First-principles data

V2MoC2 (space group R-3m, #166) by PET-OMAD-S (machine-learned potential) => ΔE_f -0.3 eV atom⁻¹
Sn2Si7C (space group R3m, #160) by OFR2 (remark: doubtful: it includes the strain energy of another functional's geometry) => ΔE_f 0.2 eV atom⁻¹
MnCaS2O8 (space group C2/m, #12) by LAK (remark: doubtful: it includes the strain energy of another functional's geometry) => ΔE_f -2.2 eV atom⁻¹
Al2Nb3 (space group P4/mbm, #127) by DFT-HSE06 => ΔE_f -0.4 eV atom⁻¹